First-principles data

Crystal, Case, Method, Remark, Maximum C–O bond distance in the adsorbate [Å], Intra-adsorbate Co–N bond length [Å], Intra-adsorbate N–O bond length [Å]
Co(CO)3(NO) on CoSi2(111) with Si termination and an Co precoverage of 5.4 per nm², simulation cell of 1.12 nm² in the surface plane, rev-vdW-DF2, an adsorbed state may be short-lived; it may split as it lands, 1.17, 1.90, 1.27